{"formula": "BaAgAuIn", "sg": "R3m", "xc": "r2SCAN", "main component V_zz of the EFG tensor at Ba [×10²¹ V/m²]": -9.23, "η of the EFG at Ba": 0.00, "modulus of the barium nuclear quadrupole coupling e²Qq/h [MHz]": 52.7, "max. NQR freq. (Ba) [MHz]": 26.3, "main component V_zz of the EFG tensor at Ag [×10²¹ V/m²]": 12.6, "η of the EFG at Ag": 0.00}